Computed values

Formula  Space group  Method  Result
Sc5RhGa4  P4/mmm  r2SCAN  interband ε2 (0.5 eV) 22; interband ε2 (0.75 eV) 23; interband ε2 (1 eV) 30; interband ε2 (1.25 eV) 44; interband ε2 (1.5 eV) 36; interband ε2 (2 eV) 23
Y2Pt9Al16  Immm  r2SCAN  interband ε2 (3 eV) 13; interband ε2 (5 eV) 7.8